Calculated properties

crystal	space group	theory	volume [Å³ per atom]
Ag2HgSeBr2	Cmc2_1, #36	r2SCAN+rVV10	26.5
NaBeInBr4	P2_1/m, #11	r2SCAN+rVV10	27.8
Mn3Ti3Se8	R-3m, #166	r2SCAN meta-GGA	22.6
C8H17ClF2N3O2P	P-1	r2SCAN+rVV10	9.3
SiH2Cl2	Fdd2, #43	r2SCAN+rVV10	20.3
Ba8Pd2PtAu	P2/m, #10	r2SCAN meta-GGA	45.6
CaIrIn2Ga2	Pmma	r2SCAN meta-GGA	20.6
BaCa2Ag	Immm	r2SCAN meta-GGA	38.6
AgBiMo2O8	I-4m2, #119	r2SCAN meta-GGA	15.4
Ti4V2Mo	R-3m, #166	r2SCAN meta-GGA	16.0
NiPt2Te4	C2/m, #12	r2SCAN meta-GGA	22.5
Ni6GaGe	P4/mmm, #123	r2SCAN meta-GGA	11.1